Within WC, intermetallic MgInBi in F-43m, No. 216 (remark: doubtful: it includes the strain energy of another functional's geometry) is found to have an E_f of -0.08 eV atom⁻¹.